Simulation summary

Formula; Method; Shortest Pt-C bond to the ligand that leaves, measured in the reactant before dissociation [Å]; Longest Pt–C distance to the leaving group in the reactant [Å]; Summed Wiberg-Mayer bond order to the departing ligand; Atoms-in-molecules (AIM) charge on the leaving ligand in the reactant [e]; D_e to unrelaxed fragments [kJ mol⁻¹]
gas-phase reaction Pt(MeCp)Me3 → PtMe3 + MeCp; PBE0-D3(BJ); 2.305; 2.331; 0.84; -0.17; 465